Calculated properties

A sheet of PbZnO₂ (P4mm) (number of layers: 3) was studied in LDA (remark: doubtful), where its ionization potential equals 4.43 eV.

A sheet of MoSSe (P6₃mc) (number of layers: 2) was studied in PBE+D3(BJ) (remark: doubtful), where its ionization potential equals 4.46 eV.

Within HSE06@PBE, the (110) surface of Li₂ClF (P4/mmm) (9.5 Å thick layer) (remark: doubtful: the cells may differ in a second way, such as a distortion that only some of them made, so their differences needn't come from the stated change) is found to have an ionization potential of 8.79 eV.

A sheet of ZrTiS₂Se₂ (Pm) (layer number N = 1) was studied in r2SCAN (remark: doubtful), where its ionization potential equals 5.66 eV.

Within r2SCAN+D4, a sheet of Bi₂Sb₂Se₃Te₃ (C2/m) (layer number N = 1) is found to have an ionization potential of 5.41 eV.

The (100) surface of matlockite PbFCl (8.0 Å thick layer) was studied in PBE, where its ionization potential equals 6.90 eV.

The (11-20) surface of HgZnSeTe (R3m) (8.6 Å thick layer) was studied in PBE+D3, where its ionization potential equals 5.29 eV.

Within PBE0@PBE, a sheet of As₂Sb₂Br₃Cl₃I₆ (remark: doubtful) is found to have an ionization potential of 7.79 eV.

Within PBE, the (010) surface of LaTaO₄ (Cmc2₁) (15.0 Å thick layer) is found to have an ionization potential of 6.12 eV.

The neutral point defect Vac_W in a sheet of WS₂ (simulation box of 36 atoms) was studied in PBE, where its ionization potential equals 5.58 eV.

Within HSE06@PBE, the (110) surface of SnPb₂S₃ (I4/mmm) (11.9 Å thick layer) is found to have an ionization potential of 4.70 eV.

Within PBEsol, the (010) surface of orthorhombic ZnGeN₂ (13.0 Å thick layer) is found to have an ionization potential of 6.03 eV.

The (11-20) surface of Zn₂SSe (P3m1) (3.9 Å thick layer) was studied in PBE, where its ionization potential equals 6.15 eV.

The (11-20) surface of Sn₂SSe (R-3m) (8.3 Å thick layer) was studied in PBE, where its ionization potential equals 4.50 eV.

The (001) surface of NaLaO₂ (I4₁/amd) (5.7 Å thick layer) was studied in PBEsol, where its ionization potential equals 3.31 eV.

Within r2SCAN+D3(BJ), a sheet of CdI2-type MgBr₂ (layer number N = 1) is found to have an ionization potential of 7.72 eV.

The (100) surface of Ga₅P₃As₂ (I-4m2) (7.9 Å thick layer) was studied in r2SCAN, where its ionization potential equals 5.40 eV.

The (11-20) surface of Pb₂SnS₂Se (P3m1) (4.3 Å thick layer) was studied in r2SCAN, where its ionization potential equals 4.82 eV.

Within rev-vdW-DF2, a sheet of SnPtS₄ (C2/m) (number of layers: 2) is found to have an ionization potential of 6.20 eV.

Within LDA, the (010) surface of Nb₂O₅ (Pmmn) (6.4 Å thick layer) is found to have an ionization potential of 6.01 eV. Measurements on Nb2O5 (phase not stated) find an ionisation energy of 7.79 eV.

The (10-10) surface of 6H-ZnS (P6₃mc) (7.7 Å thick layer) was studied in r2SCAN, where its ionization potential equals 5.30 eV. Measurements on ZnS (phase not stated) find an ionisation energy of 7.5 eV (photothreshold).

Within PBEsol, the point defect Pb_Ge in a sheet of GeS (substitution level 1/16) (remark: doubtful) is found to have an ionization potential of 5.11 eV.

A sheet of WSSe (R3m) (number of layers: 3) was studied in LDA (remark: doubtful), where its ionization potential equals 5.83 eV.

Within PBE, the (11-20) surface of Al₂GaP₂As (P3m1) (7.9 Å thick layer) is found to have an ionization potential of 5.46 eV.